Within GGA-PBEsol, SnInCu2Ni2 in P-6m2 is found to have a calculated E_gap of 0.00 eV.